Cs3B6H12S4Br (P63mc), holes
functional: r2SCAN + SOC
remark: The holes are so heavy that they may hop rather than move in bands, which the calculation assumes
600 K Seebeck coefficient when doped to 1e+18 carriers per cubic centimeter: 747 μV/K
600 K Seebeck coefficient when doped to 1e+19 carriers per cubic centimeter: 548 μV/K
600 K Seebeck coefficient when doped to 1e+20 carriers per cubic centimeter: 350 μV/K
600 K Seebeck coefficient when doped to 1e+21 carriers per cubic centimeter: 155 μV/K